DFT results

(100) HfLa4As5 surface in I4, no. 79, film 9.4 angstroms in thickness
functional: optB88-vdW
remark: doubtful
near-Fermi-level density of states (DOS, window half-width ≈ 0.2 eV): 0.396 states/eV per atom

CuAu-ordered copper indium disulfide in P-4m2, no. 115, Au substitutional on In, 1/8 substitution
functional: HLE17
remark: doubtful: the moment doesn't fit the electron count, so bands are partly filled on this k-mesh
total spin magnetic moment of the cell: 0.885 μ_B
largest local magnetic moment (spin contribution): 0.096 μ_B

(100) Cd5S2Te3 surface in Imm2, no. 44, film 4.4 angstroms in thickness
functional: HSE
surface formation energy: 0.20 J/m²

V7W6 in R-3m
functional: r²SCAN
unit-cell parameter a: 4.926 Å
c-axis length: 26.90 Å
density: 12.86 g/cm^3
avg. NN distance rNN: 2.553 Å
minimum atomic pair distance r_min: 2.435 Å

Ga3Al3NAs5 in Pm, neutral Ga vacancy (site 3 of 3), 24-atom cell, from the pure elements
functional: GGA-PBEsol
ΔEf: 2.98 eV

Ti2NbIn in Fm-3m, (110) surface, 9.2 Å film
functional: GGA-PBEsol
workfunction: 4.46 eV

InAgNi2 in P-3m1, no. 164
functional: r²SCAN+rVV10
near-Fermi-level density of states (DOS, window half-width ≈ 0.4 eV): 0.820 states/eV per atom

hexagonal zirconium(II) oxide, La substitutional on Zr (6-fold site), 1/18 substitution
functional: HISS
near-Fermi-level density of states (DOS, window half-width ≈ 0.4 eV): 0.142 states/eV per atom

NiAuIn4 in P4/mmm, (101) surface, 7.3 Å film
functional: AM05
remark: doubtful: it includes the strain energy of another functional's geometry
surface formation energy: 0.82 J/m²

PdNi4Co in P4/mmm, no. 123
functional: HSE
theoretical band gap Eg: 0.00 eV

(10-10) InNi2La surface in R-3m, no. 166, film 7.7 angstroms in thickness
functional: SevenNet-0 (machine-learned potential)
surface formation energy: 0.75 J/m²

(110) Ni5Fe4Mn surface in P4/m, no. 83, film 11.7 angstroms in thickness
functional: HSE
theoretical band gap Eg: 0.00 eV